Simulation summary

| Crystal | Case | Theory | Remark | Al 2p3/2 chemical shift referenced to the substrate's own Al 2p3/2 line [eV] |
|---|---|---|---|---|
| pristine am-Al2O3 surface | Al atom (in C2H6Al; bonded to 2 C, and to 2 O of the surface) of reacted AlMe3 (split into C2H6Al (on Al and O) and CH3 (on Al)), coverage 0.90 per nm² | PBEsol ΔSCF on r2SCAN+rVV10 geometries | its lab check passed, but had no case like this; one small patch, and a learned potential made the glass; other products may be lower | 0.10 |